DFT results

Compound, Case, Functional, Remark, Result
amorphous HfO2 film on amorphous Al2O3, Al atom (bonded to 5 O at 1.71 to 2.08 Å; 3.2 Å from the defect's centre; 0.8 Å into the amorphous Al2O3 from the interface) at an O vacancy (charge +2; 0.1 Å into the amorphous Al2O3 from the interface) in a stack, PBEsol ΔSCF on HSE06 geometries, atoms' shifts narrowly missed their lab check; one small model of the interface; includes a wider rearrangement of the stack; atoms move off their sites; a lower structure may be missing; the frozen core made Al's shifts 12% off in test molecules, "Al 2p binding energy shift relative to the average inside the defect-free amorphous Al2O3 -0.19 eV; Al 2p ΔBE (initial-state part, ref. mean BE inside a-Al2O3 without the defect) 0.02 eV; Al 2p final-state shift, referenced to the mean peak position in the interior of the pristine amorphous Al2O3 -0.21 eV"
amorphous ZrO2 film on amorphous Al2O3, Al atom (bonded to 1 H at 1.64 Å and 4 O at 1.82 to 1.92 Å; bonded to the added H; 2.5 Å into the amorphous Al2O3 from the interface) at interstitial H (charge -1; 3.1 Å into the amorphous Al2O3 from the interface) in a stack, PBEsol ΔSCF on HSE06 geometries, atoms' shifts narrowly missed their lab check; one small model of the interface; includes a wider rearrangement of the stack; the frozen core made Al's shifts 12% off in test molecules, "EB(Al 2p, with defect) − EB(Al 2p, same atom without defect) -0.92 eV; Al 2p core-level shift in the initial-state approximation, with respect to the same atom in the absence of the defect -0.72 eV; final-state contribution to the Al 2p core-level shift relative to the same atom without the defect -0.20 eV"